1. Ba2SrBeO4 (P21/m): r²SCAN+rVV10 magnetic moment per atom 0.00 μ_B/atom
2. Pt2NiAl (P4/mmm), (101) surface: r²SCAN electron work function 4.67 eV